Within DFT (r2SCAN), the monoclinic Sr$_{3}$Zr$_{4}$V(AsO$_{4}$)$_{8}$(110) surface (C2, No. 5) (remark: may be polar) is found to have an E$_{surf}$ of 0.64 J m-2.